Relaxed structures from a DFT study of interstitial Be at the In core of the 90° Shockley partial in InP (F-43m)

They can include metastable forms and reference structures, such as a clean host or a free molecule. Learned potentials proposed many of the starting structures, and made any amorphous part.

The defect in the dipole's cell (BeIn288P288, charge +2), relaxed in r2SCAN:
577
Lattice="20.4103 -20.5032 0.021 22.9027 20.5032 -0.0398 0 0 16.707" pbc="T T T"
P 21.198 -17.516 0.016
In 23.585 -16.645 0.033
P 16.273 -14.083 0.017
P 23.496 -14.089 0.017
In 18.691 -13.229 0.017
In 25.867 -13.175 0.027
P 11.414 -10.655 0.031
P 18.671 -10.668 0.01
P 25.865 -10.634 0.009
In 21.085 -9.816 0.009
In 28.274 -9.82 0.01
P 21.138 -7.256 0
P 28.304 -7.269 0.006
In 23.547 -6.392 0.001
In 30.702 -6.432 0.027
In 8.954 -6.348 0.025
P 30.781 -3.868 0.01
P 37.686 -3.931 0.003
P 8.856 -3.779 0.032
In 3.953 -2.975 0.023
P 19.395 -0.448 -0.005
In 1.098 0.434 0.002
P 36.87 2.941 -0.001
P 7.883 3.026 0.007
P 22.088 3 -0.013
In 10.258 3.84 0.045
In 17.437 3.947 -0.012
In 24.507 3.876 -0.014
In 39.28 3.861 -0.02
P 10.274 6.382 -0.012
P 24.608 6.431 -0.005
P 31.883 6.369 0.044
P 17.456 6.474 0.003
In 12.663 7.241 -0.002
In 19.854 7.304 -0.004
In 27.028 7.278 0.003
In 34.305 7.262 0
P 12.646 9.776 -0.002
P 19.844 9.848 0.005
P 27.058 9.841 -0.001
In 15.041 10.623 0.038
In 22.242 10.705 -0.006
In 29.476 10.7 0.014
P 22.181 13.26 -0.011
P 29.445 13.268 -0.004
In 17.386 14.025 0
In 24.585 14.112 -0.014
P 24.448 16.668 -0.031
In 19.629 17.495 -0.026
In 11.28 -2.891 0.08
P 3.533 -0.434 0.068
In 8.156 0.485 0.126
In 31.868 3.789 0.117
P 15.001 13.168 0.091
In 33.182 -3.088 0.291
P 10.518 -0.432 0.544
P 33.928 -0.617 0.903
P 35.999 -0.629 1.747
P 12.768 -3.754 2.013
In 15.267 -2.935 2.041
P 30.057 -0.499 2.007
P 15.773 -0.404 2.027
In 25.41 0.45 1.989
In 40.837 0.452 2.042
P 22.834 20.062 2.047
P 17.61 -17.503 2.098
In 20.016 -16.64 2.107
P 19.902 -14.087 2.102
P 27.068 -14.046 2.088
In 15.023 -13.258 2.105
In 22.304 -13.231 2.106
P 15.032 -10.676 2.101
P 22.28 -10.676 2.095
P 29.451 -10.699 2.086
In 31.856 -9.902 2.096
In 10.209 -9.758 2.124
In 17.459 -9.819 2.1
In 24.676 -9.809 2.102
P 31.842 -7.367 2.096
P 17.52 -7.251 2.098
P 24.72 -7.258 2.088
P 10.224 -7.167 2.113
In 19.948 -6.402 2.09
In 27.123 -6.426 2.092
In 12.673 -6.33 2.065
P 27.232 -3.869 2.075
P 5.209 -3.811 2.12
P 20.106 -3.841 2.087
In 36.509 -3.142 2.105
In 22.533 -2.966 2.074
In 29.626 -3.04 2.096
P 22.971 -0.428 2.054
In 18.21 0.437 2.058
P 11.421 2.794 2.074
P 4.36 2.987 2.095
P 18.507 2.987 2.078
P 25.717 2.997 2.062
In 35.538 3.728 2.085
In 13.764 3.84 2.087
In 28.171 3.831 2.074
In 6.71 3.919 2.092
In 20.911 3.859 2.077
P 35.503 6.326 2.075
P 13.819 6.39 2.088
P 21.007 6.415 2.085
P 28.245 6.399 2.085
In 16.223 7.235 2.095
In 30.677 7.246 2.137
In 9.059 7.265 2.057
In 23.411 7.285 2.085
P 16.231 9.782 2.118
P 23.436 9.844 2.085
P 30.703 9.829 2.102
In 18.624 10.653 2.096
In 25.847 10.702 2.086
P 18.575 13.206 2.097
P 25.807 13.264 2.078
In 20.961 14.085 2.08
In 28.22 14.131 2.087
P 20.826 16.641 2.063
In 23.211 17.514 2.056
In 34.222 -6.542 2.225
In 7.62 -2.892 2.154
In 4.713 0.44 2.168
Be 11.353 0.629 2.231
P 7.149 -0.362 2.29
P 33.032 2.889 2.253
P 34.163 -4.005 2.41
In 32.356 0.419 2.654
P 12.254 -0.357 3.881
In 28.841 0.431 4.039
In 37.072 0.431 3.994
In 11.613 -2.844 4.118
P 26.46 -0.443 4.125
P 39.551 -0.436 4.057
In 21.779 0.444 4.144
In 39.274 3.845 4.137
In 10.276 3.918 4.14
P 10.265 6.453 4.136
P 24.42 16.648 4.149
In 19.627 17.528 4.138
P 21.205 -17.512 4.196
In 23.598 -16.647 4.207
P 16.267 -14.098 4.188
P 23.495 -14.096 4.194
In 18.685 -13.239 4.188
In 25.886 -13.237 4.196
P 11.418 -10.672 4.201
P 18.672 -10.679 4.182
P 25.85 -10.691 4.185
In 28.253 -9.887 4.183
In 13.834 -9.774 4.188
In 21.084 -9.825 4.182
P 21.141 -7.267 4.173
P 28.252 -7.345 4.179
P 13.868 -7.19 4.177
In 30.661 -6.596 4.191
In 16.312 -6.356 4.175
In 23.545 -6.397 4.173
In 9.021 -6.228 4.203
P 30.643 -4.074 4.167
P 37.695 -3.906 4.207
P 16.432 -3.784 4.17
P 23.692 -3.843 4.161
P 9.049 -3.614 4.205
In 3.916 -2.99 4.196
In 18.906 -2.966 4.165
In 26.099 -2.988 4.16
P 3.488 -0.451 4.203
P 19.331 -0.427 4.169
In 1.092 0.44 4.168
In 14.645 0.453 4.152
P 14.939 2.99 4.159
P 22.087 2.992 4.16
P 29.361 2.951 4.184
P 36.839 2.974 4.154
P 7.877 3.109 4.166
In 17.335 3.85 4.164
In 24.51 3.86 4.152
P 17.408 6.398 4.182
P 24.617 6.422 4.165
P 31.878 6.357 4.248
In 34.307 7.242 4.17
In 12.657 7.279 4.167
In 19.808 7.258 4.171
In 27.037 7.285 4.169
P 12.642 9.813 4.175
P 19.824 9.81 4.178
P 27.078 9.855 4.169
In 15.048 10.612 4.212
In 22.22 10.68 4.172
In 29.499 10.737 4.182
P 22.165 13.236 4.167
P 29.504 13.321 4.167
In 17.388 14.043 4.191
In 24.566 14.093 4.163
In 31.852 3.777 4.336
P 15.022 13.148 4.266
In 8.326 0.584 4.4
In 32.928 -3.128 4.49
P 32.26 -0.638 5.127
In 10.809 0.577 5.724
P 30.182 -0.634 5.948
P 36.122 -0.5 6.144
P 20.11 -3.843 6.24
In 29.587 -3.127 6.239
In 22.535 -2.97 6.248
P 22.951 -0.432 6.227
In 40.785 0.438 6.154
In 25.364 0.462 6.231
P 11.422 3.022 6.229
P 25.695 3.005 6.249
In 20.899 3.849 6.246
In 13.804 3.874 6.245
In 28.134 3.859 6.244
P 13.832 6.42 6.247
In 9.07 7.247 6.246
P 25.793 13.244 6.248
In 28.206 14.103 6.247
P 20.818 16.652 6.231
In 23.203 17.522 6.234
P 22.807 20.069 6.2
P 17.579 -17.512 6.271
In 19.991 -16.651 6.277
P 19.889 -14.095 6.279
P 27.076 -14.062 6.292
In 15.067 -13.221 6.28
In 22.294 -13.239 6.279
P 15.053 -10.654 6.27
P 22.272 -10.684 6.273
P 29.455 -10.709 6.274
In 31.853 -9.887 6.29
In 10.214 -9.764 6.287
In 17.475 -9.806 6.267
In 24.668 -9.82 6.267
P 24.707 -7.27 6.263
P 31.844 -7.349 6.301
P 10.226 -7.172 6.283
P 17.529 -7.243 6.25
In 27.113 -6.457 6.267
In 19.955 -6.4 6.257
In 12.663 -6.294 6.271
P 27.196 -3.904 6.259
P 5.186 -3.845 6.271
P 12.732 -3.701 6.279
In 36.502 -3.048 6.28
In 7.591 -2.921 6.269
In 15.245 -2.92 6.287
P 6.96 -0.431 6.328
P 15.678 -0.383 6.32
In 4.59 0.434 6.306
In 18.141 0.437 6.263
P 4.37 2.991 6.272
P 18.488 2.981 6.255
In 35.632 3.849 6.285
In 6.741 3.897 6.273
P 21 6.406 6.256
P 28.234 6.418 6.264
P 35.552 6.41 6.261
In 16.231 7.251 6.273
In 23.406 7.271 6.251
In 30.664 7.27 6.311
P 16.238 9.795 6.3
P 23.429 9.83 6.257
P 30.699 9.845 6.276
In 18.632 10.651 6.268
In 25.841 10.684 6.256
P 18.585 13.199 6.269
In 20.963 14.094 6.252
In 34.234 -6.533 6.37
P 33.216 2.942 6.435
P 34.187 -3.99 6.489
In 33.843 0.466 6.826
P 10.515 -0.473 8.063
P 26.658 -0.436 8.24
In 29.142 0.438 8.185
In 37.352 0.409 8.181
P 13.892 -7.224 8.332
In 16.333 -6.394 8.345
P 16.487 -3.837 8.329
P 23.701 -3.834 8.338
In 18.938 -2.983 8.334
In 26.111 -2.963 8.339
In 11.255 -2.941 8.278
P 19.391 -0.451 8.292
P 39.737 -0.45 8.296
In 21.795 0.448 8.304
P 22.084 2.996 8.334
P 29.396 2.979 8.31
In 10.279 3.864 8.338
In 17.392 3.917 8.348
In 24.502 3.871 8.336
In 39.278 3.861 8.337
P 10.261 6.41 8.34
P 24.602 6.425 8.346
In 12.654 7.253 8.334
In 19.841 7.291 8.349
P 12.646 9.788 8.346
In 22.236 10.697 8.346
P 29.429 13.246 8.344
P 22.173 13.252 8.342
In 24.576 14.103 8.337
P 24.435 16.659 8.322
In 19.629 17.497 8.329
P 21.194 -17.514 8.364
In 23.583 -16.644 8.363
P 16.271 -14.083 8.376
P 23.498 -14.088 8.367
In 18.69 -13.229 8.37
In 25.876 -13.183 8.352
P 11.414 -10.66 8.381
P 18.67 -10.668 8.361
P 25.868 -10.641 8.357
In 13.839 -9.797 8.36
In 21.085 -9.817 8.361
In 28.278 -9.829 8.353
P 21.138 -7.257 8.351
P 28.306 -7.276 8.358
In 8.938 -6.381 8.374
In 23.548 -6.393 8.351
In 30.703 -6.434 8.376
P 30.781 -3.869 8.363
P 37.686 -3.929 8.357
P 8.833 -3.822 8.369
In 3.94 -2.986 8.363
P 3.471 -0.452 8.402
In 1.056 0.433 8.354
In 8.136 0.422 8.396
P 36.868 2.941 8.354
P 7.912 2.99 8.353
P 15.002 3.134 8.35
P 31.883 6.366 8.396
P 17.446 6.452 8.358
In 27.023 7.269 8.355
In 34.304 7.257 8.353
P 19.839 9.838 8.359
P 27.049 9.83 8.351
In 15.041 10.628 8.388
In 29.468 10.682 8.366
P 15.002 13.173 8.445
In 17.387 14.028 8.353
In 14.664 0.616 8.457
In 31.869 3.786 8.469
In 33.183 -3.088 8.644
P 33.927 -0.616 9.258
In 12.178 0.515 9.681
P 35.997 -0.627 10.103
P 12.751 -3.733 10.3
In 25.427 0.45 10.325
P 27.066 -14.035 10.434
P 22.282 -10.675 10.448
P 29.45 -10.686 10.447
In 31.857 -9.893 10.443
In 24.678 -9.809 10.448
P 31.842 -7.36 10.45
P 17.518 -7.255 10.444
P 24.72 -7.257 10.44
In 19.946 -6.404 10.439
In 27.124 -6.428 10.443
In 12.673 -6.315 10.392
P 27.231 -3.868 10.428
P 20.109 -3.844 10.43
In 22.536 -2.964 10.422
In 29.626 -3.04 10.448
In 15.286 -2.933 10.396
P 30.052 -0.498 10.359
P 15.97 -0.444 10.386
P 22.994 -0.429 10.37
In 18.344 0.436 10.413
In 40.839 0.454 10.408
P 11.423 2.94 10.448
P 4.349 2.985 10.433
P 18.527 2.991 10.427
P 25.724 2.998 10.409
In 35.538 3.729 10.441
In 28.176 3.832 10.425
In 6.688 3.934 10.371
In 13.778 3.93 10.428
In 20.924 3.866 10.428
P 35.503 6.328 10.43
P 21.013 6.419 10.437
P 28.247 6.399 10.437
P 13.838 6.46 10.438
In 9.054 7.283 10.397
In 16.249 7.264 10.446
In 23.415 7.287 10.438
P 23.435 9.845 10.438
In 18.634 10.666 10.448
In 25.845 10.699 10.439
P 25.8 13.26 10.43
In 20.966 14.09 10.434
In 28.214 14.118 10.435
P 20.83 16.646 10.418
In 23.214 17.517 10.411
P 22.837 20.065 10.422
P 17.612 -17.501 10.453
In 20.019 -16.639 10.459
P 19.904 -14.085 10.456
In 15.021 -13.252 10.464
In 22.306 -13.231 10.455
P 15.028 -10.669 10.462
In 10.211 -9.764 10.476
In 17.459 -9.822 10.451
P 10.228 -7.174 10.459
P 5.198 -3.824 10.467
In 36.509 -3.139 10.46
In 7.618 -2.948 10.488
P 7.103 -0.415 10.546
In 4.669 0.435 10.461
In 30.679 7.245 10.49
P 16.241 9.806 10.471
P 30.703 9.827 10.455
P 18.58 13.216 10.451
In 34.223 -6.537 10.578
P 33.031 2.889 10.608
P 34.162 -4.001 10.765
In 32.352 0.42 11.007
P 12.546 -0.545 12.088
P 39.552 -0.434 12.419
In 28.838 0.433 12.393
In 37.073 0.433 12.351
In 10.175 4.014 12.44
P 21.21 -17.514 12.548
P 16.268 -14.094 12.543
P 23.495 -14.097 12.547
In 18.687 -13.238 12.542
In 25.879 -13.227 12.54
P 18.672 -10.678 12.536
P 25.848 -10.683 12.538
In 28.251 -9.879 12.542
In 21.085 -9.823 12.534
In 13.827 -9.749 12.544
P 21.139 -7.264 12.526
P 28.251 -7.339 12.536
P 13.851 -7.154 12.534
In 30.661 -6.594 12.547
In 16.313 -6.374 12.526
In 23.544 -6.394 12.525
In 9.025 -6.249 12.549
P 30.641 -4.072 12.522
P 16.447 -3.81 12.515
P 23.69 -3.839 12.513
P 9.053 -3.627 12.548
In 3.929 -2.985 12.549
In 11.63 -2.951 12.473
In 18.922 -2.971 12.514
In 26.098 -2.983 12.512
P 19.475 -0.451 12.5
P 26.454 -0.436 12.478
In 1.127 0.44 12.532
In 21.883 0.448 12.489
In 14.886 0.452 12.48
P 14.959 3.004 12.487
P 22.114 3.001 12.508
P 29.362 2.953 12.538
P 36.842 2.977 12.509
P 7.788 3.193 12.529
In 39.278 3.848 12.493
In 17.361 3.857 12.511
In 24.531 3.87 12.503
P 17.422 6.406 12.532
P 24.627 6.431 12.518
P 10.268 6.514 12.518
In 34.308 7.246 12.526
In 12.68 7.313 12.518
In 19.822 7.267 12.525
In 27.045 7.291 12.522
P 12.64 9.84 12.532
P 19.831 9.818 12.532
P 27.082 9.86 12.523
In 22.228 10.688 12.527
In 29.502 10.738 12.535
P 22.172 13.244 12.522
P 29.503 13.323 12.519
In 17.392 14.049 12.545
In 24.573 14.1 12.517
P 24.432 16.657 12.504
In 19.63 17.531 12.493
In 23.6 -16.647 12.554
P 11.418 -10.666 12.558
P 37.698 -3.901 12.562
P 3.545 -0.436 12.569
In 8.053 0.665 12.628
P 31.88 6.361 12.603
In 15.054 10.624 12.565
P 15.024 13.158 12.62
In 31.852 3.78 12.69
In 32.926 -3.125 12.845
In 10.75 0.875 12.938
P 32.255 -0.635 13.482
P 30.178 -0.632 14.304
P 36.117 -0.5 14.496
In 40.801 0.44 14.509
P 17.587 -17.51 14.624
In 20.001 -16.651 14.633
P 19.892 -14.095 14.633
In 15.066 -13.213 14.631
In 22.296 -13.239 14.635
P 22.271 -10.683 14.627
P 29.454 -10.695 14.638
P 15.05 -10.644 14.62
In 10.219 -9.753 14.645
In 17.477 -9.806 14.623
In 24.666 -9.817 14.623
P 24.705 -7.267 14.617
P 10.233 -7.155 14.642
P 17.528 -7.244 14.608
In 27.11 -6.451 14.623
In 19.954 -6.4 14.613
P 27.193 -3.898 14.613
P 5.206 -3.823 14.629
P 20.114 -3.842 14.599
In 29.585 -3.125 14.594
In 22.54 -2.965 14.605
In 36.501 -3.048 14.634
In 7.623 -2.936 14.622
In 15.28 -2.947 14.63
P 15.939 -0.449 14.584
P 22.97 -0.428 14.612
In 18.342 0.442 14.581
In 25.379 0.466 14.6
P 4.354 2.987 14.634
P 11.438 2.95 14.582
P 18.527 2.997 14.601
P 25.702 3.011 14.606
In 13.841 3.909 14.566
In 20.932 3.865 14.594
In 28.14 3.864 14.6
In 35.632 3.852 14.639
P 13.837 6.441 14.598
P 21.016 6.42 14.611
P 28.239 6.425 14.619
P 35.553 6.413 14.616
In 9.058 7.267 14.637
In 16.247 7.26 14.62
In 23.421 7.284 14.605
P 23.44 9.842 14.612
P 30.704 9.855 14.631
In 18.636 10.656 14.62
In 25.851 10.697 14.611
P 18.589 13.204 14.623
P 25.807 13.259 14.603
In 20.968 14.099 14.606
In 28.22 14.118 14.604
P 20.826 16.657 14.584
In 23.212 17.526 14.589
P 22.831 20.075 14.559
P 27.062 -14.021 14.655
In 31.855 -9.881 14.655
P 31.844 -7.344 14.659
In 34.234 -6.531 14.726
In 12.665 -6.256 14.652
P 12.726 -3.636 14.702
P 7.088 -0.41 14.712
In 4.663 0.435 14.682
In 6.685 3.954 14.669
In 30.668 7.278 14.666
P 16.24 9.802 14.652
P 34.187 -3.989 14.842
P 33.216 2.945 14.789
In 33.84 0.468 15.18
In 12.233 0.827 15.973
In 29.142 0.439 16.546
In 37.351 0.409 16.529
P 39.735 -0.452 16.64
P 26.657 -0.433 16.613
In 14.901 0.653 16.6
In 13.839 -9.79 16.713
P 13.892 -7.214 16.697
In 16.337 -6.395 16.706
P 16.493 -3.835 16.695
P 23.7 -3.832 16.696
In 18.946 -2.982 16.693
In 26.109 -2.96 16.696
In 21.801 0.452 16.69
P 29.396 2.981 16.667
P 15.041 3.178 16.687
